bare W(110), HfI4 adsorbed on a full inhibitor layer of acetylacetone (enol) (bound by Hacac → C5H7O2* + ½ H2; 2.7 per nm²), 1.48 nm² cell by optB88-vdW//r2SCAN+rVV10 (remark: not checked against measurements) -> molecular adsorption energy (negative if bound) -0.68 eV
clean TiN(100) surface, (dimethylamino)trimethylsilane adsorbed, 1.16 nm² periodic slab model by rev-vdW-DF2//r2SCAN+rVV10 (remark: not checked against measurements) -> molecular adsorption energy (negative if bound) -0.98 eV
methylated amorphous SiO2 (a model of SiOCH), with 2.8 Si-CH3 and 1.4 OH per nm², carrying the product of O-H* + Ru(C6H6)(chd) → O-Ru(C6H6)(chd·H)*, H2 adsorbed, 1.45 nm² periodic slab model by ωB97M-V//r2SCAN+rVV10 (remark: not checked against measurements; one patch of a glass that a learned potential made; the slab may have a lower form) -> molecular adsorption energy (negative if bound) -0.09 eV
hydroxylated m-ZrO₂(-111) with 4.5 bridging OH/nm², tetrakis(dimethylamido)molybdenum adsorbed, 1.33 nm² periodic slab model by optB88-vdW//r2SCAN+rVV10 (remark: not checked against measurements; includes a rearrangement of the surface) -> molecular adsorption energy (negative if bound) -1.38 eV
a-HfO₂ slab with 6.7 surface OH per nm², dimethylbis(methylcyclopentadienyl)hafnium adsorbed on a full inhibitor layer of butanethiol (bound by BuSH + OH* → C4H9S* + H2O; 3.3 per nm²), less one molecule per cell,, 1.19 nm² periodic slab model by rev-vdW-DF2//r2SCAN+rVV10 (remark: not checked against measurements; one patch of a glass that a learned potential made) -> molecular adsorption energy (negative if bound) -0.83 eV
Si₃N₄ (amorphous, 4.3 F and 4.3 NH per nm² of surface), RuO4 adsorbed, 1.16 nm² periodic slab model by rev-vdW-DF2//r2SCAN+rVV10 (remark: not checked against measurements; one patch of a glass that a learned potential made; the slab has a lower form) -> molecular adsorption energy (negative if bound) -0.47 eV
bare Ru(0001) surface, dicarbonyl(cyclopentadienyl)cobalt adsorbed on a full inhibitor layer of acetylacetone (enol) (bound by Hacac → C5H7O2* + ½ H2; 2.5 per nm²), less one molecule per cell,, 1.57 nm² periodic slab model by optB88-vdW//r2SCAN+rVV10 (remark: not checked against measurements) -> molecular adsorption energy (negative if bound) -0.90 eV
bare Mo(110) surface, bis(cyclopentadienyl)dihydridomolybdenum adsorbed on a full inhibitor layer of (dimethylamino)trimethylsilane (bound by SiMe3(NMe2) → SiC5H14N* + ½ H2; 2.0 per nm²), 1.54 nm² periodic slab model by optB88-vdW//r2SCAN+rVV10 (remark: not checked against measurements; it binds more strongly between the inhibitors) -> molecular adsorption energy (negative if bound) -0.77 eV
Cu2O(100) with 5.6 bridging OH per nm² (a model of copper's native oxide), (1-ethyl-1,4-cyclohexadiene)(ethylbenzene)ruthenium adsorbed, 1.43 nm² cell by rev-vdW-DF2//r2SCAN+rVV10 (remark: not checked against measurements; crowded by its periodic images) -> molecular adsorption energy (negative if bound) -0.91 eV
bare Cu(111) surface, tricarbonyl(trimethylenemethane)ruthenium adsorbed on a full inhibitor layer of diethyl sulfide (bound by Et2S → C4H9S* + ½ H2; 2.7 per nm²), 1.48 nm² periodic slab model by optB88-vdW//r2SCAN+rVV10 (remark: not checked against measurements) -> molecular adsorption energy (negative if bound) -0.50 eV
amorphous Ta2O5 with 4.7 OH per nm², tetrakis(dimethylamido)hafnium adsorbed on a full inhibitor layer of butylphosphonic acid (bound by BuPO3H2 + OH* → PC4H10O3* + H2O; 4.7 per nm²), less one molecule per cell,, 1.27 nm² cell by optB88-vdW//r2SCAN+rVV10 (remark: not checked against measurements; one patch of a glass that a learned potential made; the reference layer relaxed to a lower form; the slab has a lower form) -> molecular adsorption energy (negative if bound) -1.20 eV
amorphous InGaZnO4 with 6.9 OH per nm², Mo(CO)6 adsorbed, 1.16 nm² cell by optB88-vdW//r2SCAN+rVV10 (remark: not checked against measurements; one patch of a glass that a learned potential made; the slab has a lower form) -> molecular adsorption energy (negative if bound) -0.91 eV
a-Al₂O₃ slab with 7.2 surface OH per nm², trimethylamine adsorbed, 1.11 nm² periodic slab model by rev-vdW-DF2//r2SCAN+rVV10 (remark: not checked against measurements; one patch of a glass that a learned potential made; the slab has a lower form) -> molecular adsorption energy (negative if bound) -1.30 eV
amorphous WO3 with 4.1 OH per nm² (a model of tungsten's native oxide), tricarbonyl(trimethylenemethane)ruthenium adsorbed on a full inhibitor layer of trimethoxy(propyl)silane (bound by Si(nPr)(OMe)3 + H* → SiC5H13O2* + CH4O; 2.0 per nm²), 1.46 nm² cell by optB88-vdW//r2SCAN+rVV10 (remark: not checked against measurements; one patch of a glass that a learned potential made) -> molecular adsorption energy (negative if bound) -0.73 eV